Calculated properties

| Formula | System | Method | Remark | Result |
|---|---|---|---|---|
| amorphous In-Ga-Zn-O (In:Ga:Zn = 1:1:4) | O atom (bonded to 1 Ga and 2 Zn; 3.59 Å from the defect) at an O vacancy holding one H (charge +1; as H on metal; the missing O was bonded to 1 In and 3 Zn; nearest metals Zn at 1.7 Å, Zn at 1.9 Å, In at 2.2 Å, Zn at 2.5 Å and Ga at 3.6 Å) | HSE06 on r²SCAN geometries | such values missed their lab check; a learned potential made the glass; the sign means little, as η is near 1 | quadrupole coupling C_Q of ¹⁷O -4.91 MHz |
| amorphous InGaZnO4 (a-InGaZnO4) | O atom (bonded to 1 Ga and 2 Zn; to 1 Ga and 3 Zn without the defect; 2.48 Å from the defect) at an O vacancy (charge +2; the missing O was bonded to 1 In, 2 Ga and 1 Zn; nearest metals In at 2.3 Å, Zn at 2.3 Å, Ga at 2.4 Å, Ga at 2.7 Å and Ga at 2.9 Å) | LAK on r²SCAN geometries | such values missed their lab check; a learned potential made the glass; includes a lasting rearrangement of the glass; the sign means little, as η is near 1 | quadrupole coupling C_Q of ¹⁷O -3.07 MHz |
| Ga-Zn-O in the amorphous phase (Ga:Zn at. ratio 1:2) | O atom (bonded to 2 Ga and 2 Zn; 2.96 Å from the defect) at an O vacancy holding one H (charge +1; as H on metal; the missing O was bonded to 2 Ga and 2 Zn; nearest metals Ga at 1.7 Å, Zn at 2.5 Å, Zn at 2.7 Å, Zn at 3.4 Å and Ga at 3.6 Å) | LAK on r²SCAN geometries | such values missed their lab check; a learned potential made the glass; includes a lasting rearrangement of the glass | quadrupole coupling C_Q of ¹⁷O -2.86 MHz |
| amorphous In-Ga-Zn-O (In:Ga:Zn = 3:1:2) | O atom (bonded to 2 In and 1 Ga; 3.05 Å from the defect) at interstitial H (charge -1; as a hydroxyl; nearest metals Ga at 2.4 Å, In at 2.6 Å, In at 2.7 Å, Zn at 3.3 Å and In at 3.6 Å) | HSE06 on r²SCAN geometries | such values missed their lab check; a learned potential made the glass; it may ionize in a larger cell; metals trap two of the electrons, and in HSE06 such forms are almost never as stable as charge +1 | quadrupole coupling C_Q of ¹⁷O 4.71 MHz |
| Ga-Zn-O in the amorphous phase (Ga:Zn at. ratio 2:1) | O atom (bonded to 2 Ga and 1 Zn; 3.57 Å from the defect) at interstitial H (charge -1; as a hydroxyl; nearest metals Ga at 2.5 Å, Ga at 2.5 Å, Zn at 2.6 Å, Zn at 2.7 Å and Ga at 3.1 Å) | r2SCAN meta-GGA | such values missed their lab check; a learned potential made the glass; metals trap two of the electrons, and in HSE06 such forms are almost never as stable as charge +1; includes a lasting rearrangement of the glass | quadrupole coupling C_Q of ¹⁷O 4.72 MHz; field-gradient asymmetry η 0.73 |
| amorphous In-Ga-Zn oxide (In:Ga:Zn = 1:1:2) | O atom (bonded to 1 In and 2 Zn; 2.88 Å from the defect) at interstitial H (charge -1; as H on metal; nearest metals Zn at 1.7 Å, In at 2.0 Å, Zn at 2.5 Å, Ga at 3.1 Å and Zn at 3.1 Å) | r2SCAN meta-GGA | such values missed their lab check; a learned potential made the glass; usually not the lowest form at this charge; the sign means little, as η is near 1 | quadrupole coupling C_Q of ¹⁷O 4.32 MHz; field-gradient asymmetry η 0.99 |
| In-Zn-O in the amorphous phase (In:Zn at. ratio 5:1) | O atom (bonded to 3 In and 1 Zn; 3.83 Å from the defect) at an O vacancy holding two H (charge +2; as one H on metal and a hydroxyl; the missing O was bonded to 4 In and 1 Zn; nearest metals Zn at 2.0 Å, In at 2.3 Å, In at 2.6 Å, In at 2.7 Å and In at 2.8 Å) | HSE06 on r²SCAN geometries | such values missed their lab check; a learned potential made the glass | quadrupole coupling C_Q of ¹⁷O 1.64 MHz |
| amorphous In-Ga-Zn-O (In:Ga:Zn = 2:1:2) | O atom (bonded to 1 In, 2 Ga and 1 Zn; 3.22 Å from the defect) at an O vacancy (charge 0; the missing O was bonded to 1 In, 1 Ga and 2 Zn; nearest metals Zn at 1.5 Å, Ga at 1.7 Å, In at 1.9 Å, Zn at 2.6 Å and Zn at 3.6 Å) | LAK on r²SCAN geometries | such values missed their lab check; a learned potential made the glass | quadrupole coupling C_Q of ¹⁷O -2.97 MHz |